formula & system & theory & remark & result \\
\hline
BH$_3$* on Cl-precovered Rh(111), 7.0 Cl nm⁻² & slab cell with a surface area of 1.01 nm² & optB88-vdW//rev-vdW-DF2 & the same calculation in rev-vdW-DF2 missed its lab check on clean surfaces & adsorption energy (negative if bound) -1.27 eV; change in adsorption energy from the clean surface (positive if weaker) 1.17 eV \\
AlH$_2$(N(CH$_3$)$_2$) on the Al-terminated Al$_3$Ti(110) surface & - & r²SCAN+rVV10//rev-vdW-DF2 & the same calculation in rev-vdW-DF2 missed its lab check; some starts fell apart, so it may be short-lived & adsorption energy (negative if bound) -2.51 eV; formation energy (against Al(s), CH4(g), NH3(g) and H2(g)) 0.24 eV \\